When an O atom (bonded to 2 Ga and 1 Zn; 3.43 Å from the defect) at an O vacancy (charge +2; the missing O was bonded to 3 In; nearest metals In at 2.2 Å, In at 2.3 Å, In at 2.6 Å, Ga at 3.3 Å and Zn at 3.7 Å) in low-density non-crystalline InGaZnO4 (mass density 4.75 g/cm³) is calculated with HSE06 on r²SCAN geometries (remark: such values missed their lab check; a learned potential made the glass; includes a lasting rearrangement of the glass), the oxygen-17 quadrupolar coupling C_Q is 6.06 MHz.